At the r2SCAN+rVV10 level, SrPbSe$_{2}$ (strontium lead selenide) (No. 123) shows a density of 6.34 g/cm³, an energy above competing phases of -5 meV/atom and a cohesive energy of 4.15 eV/atom.
At the r2SCAN level, intermetallic Nb$_{2}$Ni$_{3}$Ga(0001) (No. 194) shows an adsorption energy of F by r2SCAN of -1.796 eV.
At the r2SCAN level, the (01$\bar{1}$8) face of Ni$_{3}$Si$_{4}$ (nickel silicide) (No. 166) (nonmagnetic calculation) shows a surface energy of 1.55 J/m².
According to rev-vdW-DF2, Sb$_{2}$SiTe$_{4}$ (No. 166) has an energy of formation of -0.03 eV per atom.